First-principles data

O vacancy with added H and F near the interface of monoclinic HfO2(001) on amorphous SiO2, 0.7 Å from interface 1 in m-HfO$_2$ | HISS (remark: one site in one model; the same calculation in HSE06 missed its lab check) | thermodynamic transition level ε(+2/0) referenced to the valence band maximum of monoclinic HfO$_2$ 4.32 eV